vanadium diselenide (space group R3m, #160), ultrathin sheet, number of layers: 2; r²SCAN+D3(BJ); cleavage energy: 0.46 J/m2
tolbachite (cupric chloride), ultrathin sheet, number of layers: 2; r²SCAN+D3(BJ) (remark: doubtful); cleavage energy: 0.23 J/m2
CrSb$_{3}$S$_{8}$ (space group R-3m, #166), ultrathin sheet, number of layers: 2; vdW-DF-C09; cleavage energy: 0.39 J/m2
YInI$_{6}$ (space group C2, #5), ultrathin sheet, number of layers: 3; PET-OMAD-S+D3(BJ) (machine-learned potential); cleavage energy: 0.35 J/m2
Sn$_{2}$ZnO$_{3}$ (space group Pmn2$_{1}$, #31), ultrathin sheet, number of layers: 2; DFT (LDA); cleavage energy: 0.34 J/m2
ordered HfS$_{1.5}$Se$_{0.5}$ (space group P2$_{1}$/m, #11), ultrathin sheet, number of layers: 2; HSE06+D3; cleavage energy: 0.25 J/m2
AgNCO (space group P2$_{1}$/m, #11), ultrathin sheet, number of layers: 2; r²SCAN+D3(BJ); cleavage energy: 0.71 J/m2
RaGa$_{2}$Br$_{6}$ (space group R3, #146), ultrathin sheet, number of layers: 2; r²SCAN+D3(BJ)+SOC; cleavage energy: 0.15 J/m2